## chain-C6 adsorbed on Ru(0001), chain-C6: a chain of bare carbon atoms
RPBE//rev-vdW-DF2 results
remark: the same calculation in rev-vdW-DF2 missed its lab check
ΔEf [CH₄(g)/H₂(g) reference]: 11.02 eV